Calculated properties

Q: What does r2SCAN meta-GGA give for SnP4O12 (C2/c)?
A: The electron mass (along c) is 0.50 m_e, the electron mass (along b) is 0.68 m_e and the electron mass (normal to the bc plane) is 1.1 m_e.

Q: What does r2SCAN+rVV10 give for MgBr2 (magnesium dibromide) (P-3m1)?
A: The electron mass (in the ab plane) is 0.28 m_e and the electron mass (along c) is 0.34 m_e.

Task: estimate the r2SCAN+rVV10 result for MgAgCsBr4 (P2_1/m).
Answer: electron mass (along b) 0.34 m_e, electron mass (at 19° from [10−1]) 0.35 m_e and electron mass (at 8° from [101]) 0.38 m_e

Task: estimate the r2SCAN+rVV10 result for C16H15N2O3P (P-1).
Answer: electron mass (at 12° from a) 3.0 m_e and electron mass (at 15° from the normal to the ab plane) 14 m_e

Q: What does r2SCAN+rVV10 give for SnCr2Rb2Se6 (C2/m)?
A: The electron mass (at 3° from a) is 0.96 m_e, the electron mass (along b) is 1.2 m_e and the electron mass (at 3° from the normal to the ab plane) is 5.8 m_e.

Task: estimate the r2SCAN meta-GGA result for Np2AgLiO2Te2 (P-4m2).
Answer: electron mass (in the ab plane) 4.1 m_e and electron mass (along c) 1.9 m_e

Task: estimate the r2SCAN meta-GGA result for SnSm2S5 (Pbam).
Answer: electron mass (along c) 0.19 m_e, electron mass (along b) 0.21 m_e and electron mass (along a) 0.36 m_e

Q: What does r2SCAN+rVV10 give for SnGeTe2 (R3m)?
A: The electron mass (in the ab plane) is 0.24 m_e and the electron mass (along c) is 0.18 m_e.

Q: What does r2SCAN+rVV10 give for C20H20CuF6N4P (I-4)?
A: The electron mass (in the ab plane) is 4.2 m_e and the electron mass (along c) is 11 m_e.

Q: What does r2SCAN+U give for RuCoNaCl6 (C2)?
A: The electron mass (at 5° from [101]) is 37 m_e and the electron mass (along b) is 42 m_e.

Q: What does r2SCAN meta-GGA give for Bi2Ca2O5 (P2_1/c)?
A: The electron mass (at 3° from c) is 0.45 m_e, the electron mass (along b) is 1.4 m_e and the electron mass (at 3° from the normal to the bc plane) is 19 m_e.

Task: estimate the r2SCAN meta-GGA result for BaP3NO11 (P21/c).
Answer: electron mass (along a) 45 m_e

Q: What does r2SCAN meta-GGA give for K2NaNbO4 (I-4)?
A: The electron mass (in the ab plane) is 0.66 m_e and the electron mass (along c) is 0.76 m_e.

Q: What does r2SCAN meta-GGA give for Ag2BiF6 (C2/m)?
A: The electron mass (along c) is 5.2 m_e and the electron mass (normal to the bc plane) is 9.1 m_e.

Task: estimate the r2SCAN+rVV10 result for BaSrAs2 (P-62m).
Answer: electron mass (in the ab plane) 0.91 m_e and electron mass (along c) 0.086 m_e

Q: What does r2SCAN meta-GGA give for ZnCdBa2As2F2 (P-4m2)?
A: The electron mass (in the ab plane) is 0.17 m_e and the electron mass (along c) is 2.0 m_e.